At the optB88-vdW//rev-vdW-DF2 level, the reaction Ti(N(CH3)2)3(Cp)* → Ti(cyclo[CCHCHCHCH])(N(CH3)2)3* + H* on Si-terminated C49-TiSi2(021) (axes a < c < b) (remark: the same calculation in rev-vdW-DF2 missed its lab check) shows a transition-state energy relative to the adsorbed reactant of 0.95 eV and a transition-state level on the energy profile, with the gas-phase reactant as zero of -0.40 eV.

At the B2GP-PLYP-D3(BJ)//ωB97X-D3(BJ) level, the gas-phase dissociative ionization e⁻ + SiCl2(OH)2 → SiCl2(OH)⁺ + OH + 2 e⁻ (remark: not checked against measurements) shows a 0 K thermochemical threshold energy of 13.07 eV.

According to harmonic transition-state theory on rev-vdW-DF2, the reaction N2H4* + O* → NH2NH* + OH* on Mo(110) (remark: this method missed its lab check on barriers; the barrier may be too low, as DFT didn't follow the whole path) has a log₁₀(k1/s⁻¹), forward step, per site with θ = 1 for each adsorbed reactant, T = 200 °C of 6.7, a log₁₀(k1/s⁻¹), forward step, per site with θ = 1 for each adsorbed reactant, T = 300 °C of 7.7, a log₁₀(k1/s⁻¹), forward step, per site with θ = 1 for each adsorbed reactant, T = 400 °C of 8.5 and a log10 of the backward rate constant in site⁻¹ s⁻¹ at 300 °C and unit coverages of 6.6.

At the r2SCAN ΔSCF on r2SCAN+rVV10 geometries level, a C atom (in a molecule with no bond to the surface; bonded to 2 H, O and C; one of 4 alike) of intact adsorbed Si(OEt)4 on (101) face of alpha-cristobalite SiO2 carrying 4.9 hydroxyls per square nanometre as single silanols (0.61 nm⁻² coverage) (remark: its lab check passed, but had no case like this) shows an EB(C 1s) (adsorbate-free surface E_vac = 0, calibrated to one experimental line) of 292.44 eV.

According to r2SCAN+rVV10//rev-vdW-DF2, Al(CH3CH(CH2)CH3)2(Me-amd)* → Al(CH3CH(CH2)CH3)2* + Me-amd* on the Al/Co-terminated CoAl(110) surface (Me-amd: N,N'-dimethylacetamidinate) (remark: the same calculation in rev-vdW-DF2 missed its lab check; the slab's lower magnetic state isn't used) has a transition-state level on the energy profile, with the gas-phase reactant as zero of -2.29 eV.

According to r²SCAN, an O atom (neighbours Zn at 1.90 Å (which has 3 O), Zn at 1.95 Å (4 O), In at 2.08 Å (5 O); 2.34 Å from the defect) at interstitial H (charge 0; as H on metal; nearest metals Zn at 1.7 Å, Zn at 1.9 Å, In at 2.1 Å, In at 2.7 Å and Zn at 3.1 Å) in amorphous In-Zn mixed oxide with a molar In-to-Zn ratio of 1:3 (remark: a learned potential made the glass; the structure isn't a minimum in HSE06; this form is never the stable one in HSE06) has an isotropic component of the ¹⁷O hyperfine tensor of -27.2 MHz, a ¹⁷O hyperfine tensor eigenvalue closest to zero of -9.4 MHz, an intermediate-magnitude ¹⁷O A-tensor principal component of -9.8 MHz and a principal value of A(¹⁷O) with the largest magnitude of -62.4 MHz.

At the ωB97M(2) with measured sublimation enthalpies level, the reaction Ru(C6H6)(tmm)(g) + 8 O3(g) → Ru(s) + C6H6(g) + 4 CO2(g) + 3 H2(g) + 8 O2(g) (tmm: trimethylenemethane) (remark: the same calculation in ωB97M-V missed its lab check) shows an enthalpy of reaction at 298 K of -32.57 eV.

According to r²SCAN, ZrO2 (polar orthorhombic, No. 29) doped with Lu and Ta on 3.12% and 3.12% of the cation sites respectively (no applied stress, one quasirandom Zr30LuTaO64 supercell, single-domain homogeneous reversal, Pbcm-mediated, O crossing from one side of the cation planes to the other) (remark: not checked against measurements) has a polarization reversal barrier of 144.1 meV per formula unit, a relative energy of the reversed state (initial state = 0, dopants not redistributed) of 0.0 meV per formula unit and a switched charge density along c divided by two (Ps) of 68.1 μC/cm².

According to optB88-vdW//rev-vdW-DF2, dissociation of adsorbed SiF3CH3 into SiF2CH3* and F* on Si-terminated TaSi2(10-12) (remark: not checked against measurements) has a reaction energy at infinite separation of the adsorbed species of 0.05 eV.

At the HSE06 + transition-state theory with a kT/h prefactor level, a regular Zn-O bond near the interface of amorphous SiO2 on amorphous InGaZnO4 (0.6 Å into the amorphous SiO2 from interface 1, total charge 0, reaction: Zn-O + H2 → Zn-H + H-O) (remark: one path at one site in one model; the bonds that change differ from those named; not checked against measurements) shows a log10(k_forward [s⁻¹]), ZPE included, at 125 °C of -19.4, a log10(k_forward [s⁻¹]), ZPE included, at 400 °C of -6.0, a log10 k_−1 (k_−1 in s⁻¹, reverse step, ZPE-corrected) at 125 °C of 9.1 and a log10 k_−1 (k_−1 in s⁻¹, reverse step, ZPE-corrected) at 400 °C of 10.9.

According to transition-state theory on rev-vdW-DF2//r2SCAN+rVV10 (no better than guessing on published processes), the initial uptake of tricarbonyl(trimethylenemethane)ruthenium after the inhibitor 3-hexyne (100 Pa; a layer with a one-molecule gap in each cell wherever it stays) on bare Mo(110) versus amorphous SiO2 with 4.1 OH per nm² (precursor at 10 Pa) (remark: this method missed its lab check on sticking probabilities; first steps on ideal surfaces, not a film's selectivity; one patch of a glass that a learned potential made; the limits are for a further step that takes 1 s or no time; the reference surface relaxed to a lower form; the slab has a lower form; this approach missed its lab check on selectivity; uptake on Mo(110) is rough) has a lower bound on the uptake rate on Mo(110) relative to that on SiO2 at 150 °C, as log10 of 4.7, a lower bound on the uptake rate on Mo(110) relative to that on SiO2 at 250 °C, as log10 of 3.3, a lower bound on the uptake rate on Mo(110) relative to that on SiO2 at 350 °C, as log10 of 2.6, an upper limit of the common logarithm of the uptake rate on Mo(110) divided by that on SiO2, 150 °C of 8.7, an upper limit of the common logarithm of the uptake rate on Mo(110) divided by that on SiO2, 250 °C of 5.7 and an upper limit of the common logarithm of the uptake rate on Mo(110) divided by that on SiO2, 350 °C of 6.6.

At the HSE06 on r2SCAN+rVV10 geometries level, polar orthorhombic (Pca21) ZrO2 with Y on 6.25% of the cation sites and Ta on 6.25% of the cation sites (stress-free, one quasi-random Zr28Y2Ta2O64 cell, lowest unconstrained path found for polarization reversal in 32 formula units) (remark: not checked against measurements) shows a polarization reversal barrier of 30.7 meV per formula unit.

According to scalar-relativistic ωB97M-V, the Ni–Pb pair (neutral atoms, isolated) (lowest-energy electronic solution found, classical scattering integral over the repulsive part of the pair potential, energy as ECM) (remark: not checked against measurements) has a momentum-transfer cross section at 100 eV of 4.71 Å², a momentum-transfer cross section at 300 eV of 3.04 Å², a momentum-transfer cross section at 1000 eV of 1.70 Å² and a momentum-transfer cross section at 3000 eV of 0.944 Å².

At the ωB97M-V/SMD//B3LYP-D4 level, the aqueous wet-etch step in which two HF together break the Ge-Si bond of the SiGe model GeH2(SiH3)-SiH3 (adduct-free direct pathway, 1 M etchant as a preformed complex, 3 added explicit waters) (remark: this method missed its lab check; ωB97M-V's barriers for Ge and SiGe are far above those from measured etch rates) shows a gas-phase electronic contribution to ΔG‡ at 25 °C of 190.9 kJ mol⁻¹, an implicit-solvent correction to the activation free energy at 25 °C of -57.4 kJ mol⁻¹, a zero-point energy contribution to the Gibbs free energy of activation at 25 °C of -3.4 kJ mol⁻¹, a thermal enthalpy contribution to the Gibbs free energy of activation at 25 °C of 2.6 kJ mol⁻¹ and a −TΔS‡ at 25 °C of 46.1 kJ mol⁻¹.

At the PBEsol on r2SCAN+rVV10 geometries level, a polar Pca2_1 Hf0.5Zr0.5O2(001) slab between the (110) faces of two tungsten electrodes shorted together (8 cation planes thick, ordered alloy, bcc W strained to fit the film, abrupt single-domain model, polarization counted from cubic fluorite, with 1/2 O removed for each outermost cation at its top interface, polarized away from the top interface) (remark: not checked against measurements) shows an electron barrier shift ΔΦe at the upper interface (nonstoichiometric minus stoichiometric) of 0.00 eV.

According to r2SCAN with HSE06 band edges, Cr on Al's site in GaAl7N8 [Cm] (an ordered alloy, on the 4b site with 4 N neighbours at a mean 1.89 Å, in the growth that favours it most, with chemical potentials relative to the elements of -0.46 eV for Cr and -1.97 eV for Al) (remark: not checked against measurements) has a formation energy at the VBM for charge state +2 of -1.66 eV, a formation energy at the VBM for charge state +1 of -1.06 eV, a formation energy at the VBM for charge state 0 of 1.74 eV, a formation energy at the VBM for charge state -1 of 5.71 eV, a formation energy at the VBM for charge state -2 of 10.79 eV and a defect formation energy E^f for a mid-gap Fermi level of 1.56 eV.